First-principles data

the reaction HCOOH* → HCOO* + H* on Mo(321) precovered with 5.4 I per nm², 1.11 nm² cell | RPBE//rev-vdW-DF2 (remark: any barrier to entering the layer is left out) | energy of the transition state relative to the gas-phase reactant: 0.85 eV